{"compound": "BiHgOS", "space_group": "C2, No. 5", "method": "r²SCAN", "effective mass of electrons [m_0]": 0.39}
{"compound": "FeV2O5", "space_group": "Cmcm, No. 63", "method": "r2SCAN+U", "effective mass of electrons [m_0]": 4.80}
{"compound": "C10H12N2O3S", "space_group": "P-1, No. 2", "method": "r2SCAN+rVV10", "effective mass of electrons [m_0]": 7.90}
{"compound": "Co(VO)2(PO4)2", "space_group": "P21/c, No. 14", "method": "r2SCAN+U", "effective mass of electrons [m_0]": 19.00}
{"compound": "Al2Se2S", "space_group": "C2/m, No. 12", "method": "r2SCAN+rVV10", "effective mass of electrons [m_0]": 0.57}
{"compound": "BaB2S4", "space_group": "R-3, No. 148", "method": "r2SCAN+rVV10", "effective mass of electrons [m_0]": 1.70}
{"compound": "Ca3Al2O6", "space_group": "I4/mmm, No. 139", "method": "r²SCAN", "effective mass of electrons [m_0]": 0.76}
{"compound": "K3SiS3", "space_group": "C2/m", "method": "r2SCAN+rVV10", "effective mass of electrons [m_0]": 0.63}
{"compound": "RbTl4Br2Cl3", "space_group": "Immm, No. 71", "method": "r2SCAN+rVV10", "effective mass of electrons [m_0]": 0.56}
{"compound": "β-AgCuPO4", "method": "r²SCAN", "effective mass of electrons [m_0]": 38.00}
{"compound": "Cs2AmO4", "space_group": "I4/mmm, No. 139", "method": "r²SCAN", "effective mass of electrons [m_0]": 4.20}
{"compound": "LiCdBO3", "space_group": "P-1, No. 2", "method": "r²SCAN", "effective mass of electrons [m_0]": 0.49}
{"compound": "Na2Mn(SO4)2", "space_group": "C2/c", "method": "r2SCAN+U", "effective mass of electrons [m_0]": 0.58}
{"compound": "elpasolite Cs2NaYF6", "space_group": "Fm-3m", "method": "r²SCAN", "effective mass of electrons [m_0]": 0.47}
{"compound": "C16H12FeO2Se", "space_group": "P-1", "method": "r2SCAN+rVV10", "effective mass of electrons [m_0]": 3.10}
{"compound": "C14H14Sn", "space_group": "P-1, No. 2", "method": "r2SCAN+rVV10", "effective mass of electrons [m_0]": 6.60}